Computed values

Crystal	System	Functional	Remark	Removal energy (at the easiest site found, with any ligands taken from the surface) [eV]
initially bare 4H-SiC(11-20), after adsorbing 3.7 O per nm²	removal of one surface atom as SiO(g), 1.07 nm² cell	rev-vdW-DF2//r2SCAN+rVV10	not checked against measurements; a lower structure may exist; a rebuilt layer, which a real surface needn't reach; an upper bound	6.04
9.8 Br atoms nm⁻² on initially bare Si<sub>0.5</sub>Ge<sub>0.5</sub>(100) with p(2×2) buckled dimers	removal of one surface atom as SiBr4(g), 1.23 nm² cell	rev-vdW-DF2//r2SCAN+rVV10	not checked against measurements; a rebuilt layer, which a real surface needn't reach; an upper bound; one random arrangement of the alloy	1.46
S-adsorbed Ir(100) (θ = 6.8 S/nm², initially adsorbate-free surface)	removal of one surface atom as Ir(g), 1.18 nm² cell	RPBE//r2SCAN+rVV10	not checked against measurements; an upper bound	7.01
F-adsorbed Ag(100) (θ = 12.0 F/nm², initially adsorbate-free surface)	removal of one surface atom as Ag(g), 1.33 nm² cell	RPBE//r2SCAN+rVV10	not checked against measurements; a rebuilt layer, which a real surface needn't reach; an upper bound	2.24
initially bare rutile SnO2(110), after adsorbing 3.1 HF per nm²	removal of one surface atom as SnF4(g), 1.29 nm² cell	RPBE//r2SCAN+rVV10	not checked against measurements; an upper bound; sensitive to the slab's thickness	5.32
N-adsorbed W(110) (θ = 1.2 N/nm², initially adsorbate-free surface)	removal of one surface atom as W(g), 0.85 nm² cell	r2SCAN+rVV10	not checked against measurements; an upper bound	9.62
(010)-oriented β-Ga<sub>2</sub>O<sub>3</sub> with a hydroxylated surface (5.8 bridging and 5.8 terminal OH per nm²), treated with HF to an adsorbed density of 2.9 nm⁻²	removal of one surface atom as GaF3(g), 1.37 nm² cell	HSE06//r2SCAN+rVV10	not checked against measurements; an upper bound; the starting surface has a lower form	4.60
Br-substituted β-Si<sub>3</sub>N<sub>4</sub>(10-10) (4.5 N nm⁻² removed from the bare surface, 3 Br added per N removed)	removal of one surface atom as SiBr4(g), 1.32 nm² cell	RPBE//r2SCAN+rVV10	not checked against measurements; a rebuilt layer, which a real surface needn't reach; an upper bound	1.28
Cl-adsorbed Rh(111) (θ = 1.3 Cl/nm², initially adsorbate-free surface)	removal of one surface atom as Rh(g), 0.75 nm² cell	rev-vdW-DF2//r2SCAN+rVV10	not checked against measurements; an upper bound; its electronic state is in doubt; r2SCAN+rVV10's magnetism here may be an artefact	7.26
initially bare (110)-oriented rutile GeO<sub>2</sub> after a surface uptake of 8.4 × 10¹⁴ HBr/cm²	removal of one surface atom as GeBr4(g), 1.07 nm² cell	r2SCAN+rVV10	not checked against measurements; a rebuilt layer, which a real surface needn't reach; an upper bound; sensitive to the slab's thickness	1.37
bare NiAl(110) following fluorine adsorption, 17.3 × 10¹⁴ cm⁻² F added	removal of one surface atom as NiF2(g), 0.92 nm² cell	RPBE//r2SCAN+rVV10	not checked against measurements; a rebuilt layer, which a real surface needn't reach; an upper bound	5.82
HF/fluorinated anatase TiO<sub>2</sub>(001) at 4.7 HF per nm², with 4.7 terminal F per nm²	removal of one surface atom as TiF4(g), 1.28 nm² cell	RPBE//r2SCAN+rVV10	not checked against measurements; a rebuilt layer, which a real surface needn't reach; an upper bound	0.33
initially bare GaN(10-10), after adsorbing 12.2 Cl per nm²	removal of one surface atom as GaCl3(g), 0.99 nm² cell	HSE06//r2SCAN+rVV10	not checked against measurements; a rebuilt layer, which a real surface needn't reach; an upper bound	0.77
initially bare Pd(111), after adsorbing 15.3 F per nm²	removal of one surface atom as PdF2(g), 0.79 nm² cell	RPBE//r2SCAN+rVV10	not checked against measurements; a rebuilt layer, which a real surface needn't reach; an upper bound; its electronic state is in doubt; r2SCAN+rVV10's magnetism here may be an artefact	1.62
hydroxylated α-Al2O3(1-102), with 4.1 terminal OH and 4.1 bridging OH per nm², after adsorbing 4.9 HF per nm²	removal of one surface atom as H2O(g), 1.22 nm² cell	RPBE//r2SCAN+rVV10	not checked against measurements; an upper bound; the starting surface has a lower form	0.22
bare ZrN(100) following bromine adsorption, 4.8 × 10¹⁴ cm⁻² Br added	removal of one surface atom as ZrBr4(g), 0.84 nm² cell	RPBE//r2SCAN+rVV10	not checked against measurements; an upper bound	4.26
amorphous Si<sub>2</sub>N<sub>2</sub>O whose surface holds 1.7 NH<sub>2</sub>, 3.4 OH and 3.4 NH per nm², following adsorption of 6.8 HF per nm²	removal of one surface atom as SiF4(g), 1.18 nm² cell	HSE06//r2SCAN+rVV10	not checked against measurements; a rebuilt layer, which a real surface needn't reach; an upper bound; one patch of a glass that a learned potential made; the starting surface has a lower form	1.72
initially bare Nb(110), after adsorbing 26.1 F per nm²	removal of one surface atom as NbF3(g), 0.92 nm² cell	r2SCAN+rVV10	not checked against measurements; a rebuilt layer, which a real surface needn't reach; an upper bound	4.81
initially bare Si(111), with adatoms and rest atoms (2×2), after adsorbing 10.4 I per nm²	removal of one surface atom as SiI2(g), 1.53 nm² cell	RPBE//r2SCAN+rVV10	not checked against measurements; a rebuilt layer, which a real surface needn't reach; an upper bound	1.17
Cl-adsorbed Ru(10-10) (θ = 8.7 Cl/nm², initially adsorbate-free surface)	removal of one surface atom as Ru(g), 0.92 nm² cell	r2SCAN+rVV10	not checked against measurements; an upper bound; r2SCAN+rVV10's magnetism here may be an artefact	7.30
initially bare InP(110), after adsorbing 1.4 Cl per nm²	removal of one surface atom as InCl(g), 1.47 nm² cell	RPBE//r2SCAN+rVV10	not checked against measurements; a rebuilt layer, which a real surface needn't reach; an upper bound	1.73
initially bare tetragonal SrTiO3(001), SrO-ended, after adsorbing 9.9 HF per nm²	removal of one surface atom as H2O(g), 1.21 nm² cell	RPBE//r2SCAN+rVV10	not checked against measurements; a rebuilt layer, which a real surface needn't reach; an upper bound	0.25
OH-covered amorphous HfO<sub>2</sub> (6.7 nm⁻²) at a HCl coverage of 6.7 nm⁻²	removal of one surface atom as H2O(g), 1.20 nm² cell	HSE06//r2SCAN+rVV10	not checked against measurements; a rebuilt layer, which a real surface needn't reach; an upper bound; one patch of a glass that a learned potential made	0.91
diamond(100)-(2×1) with one H per dimer atom, HCl coverage 2.0 nm⁻²	removal of one surface atom as CCl2(g), 1.01 nm² cell	r2SCAN+rVV10	not checked against measurements; a rebuilt layer, which a real surface needn't reach; an upper bound	6.27